DFT results

Crystal & Symmetry & Case & Theory & Remark & Result & lab value \\
\hline
CuPt$_2$ & R-3m, No. 166 & - & r2SCAN & - & cell volume per atom 14 Å^3/atom & - \\
Ga5As3Te3 & Pmm2 & - & LDA & - & D(E) averaged from about 0.4 eV below to about 0.4 eV above E$_F$ 0.085 states/eV per atom & - \\
IrO$_2$ & Pa-3, No. 205 & - & r2SCAN & - & D(E) averaged from about 0.4 eV below to about 0.4 eV above E$_F$ 0.623 states/eV per atom & - \\
O$_2$Si & C2/m, No. 12 & nitrogen on the oxygen site (site 2 of 8), on 1 of 24 sublattice sites & DD-RSH-CAM & doubtful & calculated largest gap near E$_F$ 7.666 eV & undoped O2Si (phase not stated): band gap = 9.0 eV (300 K) \\
MgN$_2$V & R-3m, No. 166 & (10-10) surface, thickness t = 4.2 Å & HSE06 & doubtful: it includes the strain energy of another functional's geometry & surface energy σ 3.1 J m-2 & - \\
PScSr & P4/nmm, No. 129 & (100) surface, thickness t = 10.4 Å & r2SCAN+SOC & - & surface energy σ 0.8 J m-2 & - \\
In$_2$N$_7$Sc$_2$Y$_3$ & Imm2, No. 44 & neutral interstitial oxygen, vs. pure elements, 28 atoms/cell & BLYP & doubtful: it includes the strain energy of another functional's geometry & defect formation enthalpy ΔH$_f$ 0.4 eV & - \\
Al$_3$N$_8$Sc$_5$ & P4mm, No. 99 & neutral vacant aluminum site (site 2 of 2), vs. pure elements, 32 atoms/cell & LDA & doubtful: it includes the strain energy of another functional's geometry & defect formation enthalpy ΔH$_f$ 7.7 eV & - \\
AgInSe$_2$ & R-3m, No. 166 & (11-20) surface, thickness t = 7.9 Å & HSE06 & - & calculated minimum vertical band gap 3.160 eV & bulk AgInSe2 (chalcopyrite, I-42d): band gap = 1.24 eV (300 K) \\
Se$_2$TeZn$_3$ & P3m1, No. 156 & neutral tellurium self-interstitial, vs. pure elements, 48 atoms/cell & HSE06 & doubtful: it includes the strain energy of another functional's geometry & defect formation enthalpy ΔH$_f$ 3.5 eV & - \\
Cd$_5$S$_6$SeZn$_2$ & R3m, No. 160 & neutral selenium self-interstitial, vs. pure elements, 42 atoms/cell & r2SCAN+D3(BJ) & - & defect formation enthalpy ΔH$_f$ 1.9 eV & - \\
Co2V2O7 & C2/m & (010) surface, 8.5 Å film & PBEsol & - & work function Φ 5.8 eV & - \\
F$_5$NaORb$_2$Zr & I4mm, No. 107 & (100) surface, thickness t = 6.1 Å & r2SCAN & - & ionization potential (IP) 6.4 eV & - \\
GeHgSe & P3m1, No. 156 & (11-20) surface, thickness t = 5.9 Å & WC & - & calculated minimum vertical band gap 0.440 eV & - \\
YSc2H3I6 & Cm & - & mBEEF & doubtful & average electron effective mass 1.48 m₀ & - \\
Ge$_2$PdY$_2$ & P4/mbm, No. 127 & (100) surface, thickness t = 6.8 Å & HSE06 & doubtful: it includes the strain energy of another functional's geometry & surface energy σ 1.3 J m-2 & - \\